DFT results

bare Pt(111), surface Pt atom (bonded to 9 Pt, and to I of the adsorbate; level with the adsorbate-free surface's top heavy atom; one of 6 alike) beside reacted SiH2I2 (split into SiH (on Pt), H (on Pt) and 2 × I (on Pt)), coverage 0.94 per nm²
functional: PBEsol ΔSCF on r2SCAN+rVV10 geometries
remark: its lab check passed, but had no case like this; other products may be lower
core-level Pt 4f7/2 binding energy (from the Fermi level, calibrated to one measured line): 70.97 eV
core-level Pt 4f7/2 binding-energy shift (relative to the substrate's own line): -0.09 eV